DFT results

| Compound | System | Method | H restoring force (t = 2.04 fs) [eV/Å] | H restoring force (t = 4.68 fs) [eV/Å] | H restoring force (t = 8.7 fs) [eV/Å] | H restoring force (t = 13.47 fs) [eV/Å] |
|---|---|---|---|---|---|---|
| (0001)-oriented 4H-SiC surface bearing one H per top Si atom | recoil ejection of H from the surface, kick along the outward normal to the H atom, which has 1 H-Si bond to the surface and is outermost, 0.98 nm² cell at 0 K, one trajectory after a recoil of 4.075 eV | r2SCAN molecular dynamics | 3.09 | 2.50 | 0.87 | 0.43 |